Simulation summary

Compound	Space group	Method	Plasma frequency [eV]	Root mean square (RMS) electron velocity on the Fermi surface [×10⁵ m/s]	Bulk resistivity × electron mean free path [×10⁻¹⁶ Ω m²]	ω_p,min [eV]	Maximum plasma frequency [eV]	Product of bulk resistivity and mean free path (ρ_0λ) along the optimal axis [×10⁻¹⁶ Ω m²]
LaZnGeO	P4/nmm	DFT (r2SCAN)	3.92	6.14	20.8	1.09	4.74	14.4